Simulation summary

## reaction Ni(dmap)2* + O* → Ni(CH3N(CH3)CH2C(CH3)O)(dmap)* + OH* on Ni(111), dmap: 1-dimethylamino-2-propoxide
RPBE//rev-vdW-DF2 results
remark: this method puts whole depositions too far uphill
energy change of the surface reaction, each species adsorbed on its own: 0.26 eV

## Langmuir–Hinshelwood step cyclo[C(O)CH2CH2CCHCH2CH2CH](a) + O(a) → cyclo[C(O)CCH2CH2CHCCH2CH2](a) + OH(a) over Pt(111)
optB88-vdW//rev-vdW-DF2 results
remark: not checked against measurements
energy change of the surface reaction, each species adsorbed on its own: 0.00 eV

## Si0.5Ge0.5(100)-(2×1):Cl (one Cl per dimer atom), etch step (*Ge)(*Si)GeCl2 → the surface without it + GeCl2(g) (GeCl2 leaving; once the site has reacted with 1 HCl), at the Ge that starts bonded to Cl at 2.17, Cl at 2.18, Si at 2.41 and Ge at 2.45 Å, whose 2.41 Å bond breaks, whose 2.45 Å bond breaks, 1.22 nm² cell
r2SCAN+rVV10 results
remark: this method missed its lab check on desorption; includes the strain of a crowded layer; one random arrangement of the alloy
reaction energy to separated products: 1.92 eV
E_des of the gaseous product: 0.61 eV

## glassy GeSe, reaction Ge-Ge + HF → Ge-F + H-Ge of one molecule with one Ge-Ge bond, at one 2.53 Å bond picked as typical, with the attacked Ge bonded to 2 Se and 2 Ge, and the leaving Ge to 2 Se and 2 Ge at angles of 95°, 108° and 139° to the bond
PBE0-D3(BJ) on r2SCAN+rVV10 geometries results
remark: the same calculation in r2SCAN+rVV10 missed its lab check on reaction energies; a learned potential made the glass; other bonds change too
ΔrE relative to the infinitely separated molecule and glass, negative if exoergic: 0.54 eV

## reaction Rh(EtCp)(cod)* + O* → Rh(EtCp)* + cyclo[CH(O)CH2CH2CHCHCH2CH2CH]* on Rh(211), cod: 1,5-cyclooctadiene
rev-vdW-DF2 results
remark: this method puts whole depositions too far uphill; an adsorbate's ring lies on the surface, and has nearly left its metal
energy change of the surface reaction, each species adsorbed on its own: -0.86 eV

## reaction Ru(acac)2(CO)2* + O* → Ru(CH3C(O)CHC(CH2)O)(acac)(CO)2* + OH* on Ru(10-11), acac: acetylacetonate
optB88-vdW//rev-vdW-DF2 results
remark: this method puts whole depositions too far uphill
energy change of the surface reaction, each species adsorbed on its own: -0.33 eV

## decomposition of CH3CHNCH3* into CH3CNCH3* and H* over Ni/Si-terminated NiSi(010) (lattice constants ordered b < a < c)
rev-vdW-DF2 results
remark: not checked against measurements
energy change of the surface reaction, each species adsorbed on its own: 0.01 eV

## hydroxylated m-HfO2(-111) (2.3 terminal OH, 2.3 bridging OH and 2.3 H2O nm⁻²), reaction O-H* + Hf(NEtMe)4 → O-Hf(NEtMe)3* + HNEtMe (first ligand exchange), 1.31 nm² cell
HSE06-D3(BJ)//r2SCAN+rVV10 results
remark: not checked against measurements; other bonds change too
ΔE_rxn (separated reactants → separated products): -1.09 eV
energy of desorption of the volatile reaction product: 0.70 eV

## fluorinated monoclinic ZrO2(-111), with 18.0 F per nm², ligand transfer F* + AlH(CH3)2 → H* + AlF(CH3)2, which hands H to a top Zr atom (originally bonded to 5 F and 3 O), 1.33 nm² cell
HSE06-D3(BJ)//r2SCAN+rVV10 results
remark: not checked against measurements; the product has a lower form; the starting site has a lower form; the surface is metastable, as it has a lower form
ΔE_rxn (separated reactants → separated products): 0.48 eV
energy to desorb the gaseous product: 1.89 eV

## breakup of surface-bound SiHCH3 into an adsorbed SiCH3 fragment and one hydrogen adatom on the scandium/silicon-terminated (010) face of ScSi (c the shortest axis, b the longest)
optB88-vdW//rev-vdW-DF2 results
remark: not checked against measurements
energy change of the surface reaction, each species adsorbed on its own: -0.18 eV

## reaction Al(C2H5)(acac)* → Al(acac)* + C2H5* on Al-terminated NiAl(100), acac: acetylacetonate
optB88-vdW//rev-vdW-DF2 results
remark: this method puts whole depositions too far uphill
energy change of the surface reaction, each species adsorbed on its own: 0.54 eV

## otherwise hydrogen-covered germanium (110) surface, reaction SnCl3* + H* → SnCl2* + HCl(g) (elimination from an adsorbed fragment; the group's Cl leaves with the other site's H) at two bonded surface atoms (Ge-SnCl3 and Ge-H), 1.36 nm² cell
HSE06-D3(BJ)//r2SCAN+rVV10 results
remark: not checked against measurements
overall reaction energy to separated products, best site found: 1.06 eV